H-decorated V_O near the interface between the (100) face of orthorhombic Hf0.5Zr0.5O2 and amorphous SiO2, 1.8 Å into the orthorhombic Hf0.5Zr0.5O2 from interface 1; r2SCAN meta-GGA (remark: one site in one model; a metastable level in HSE06; the passivant doesn't stay bonded at the defect; a nearby site is lower; a lower state of another sort isn't counted; includes a wider rearrangement of the stack; its depth differs with its charge; the same calculation in HSE06 missed its lab check); transition level above valence band of orthorhombic Hf0.5Zr0.5O2 (+3/+2) 3.63 eV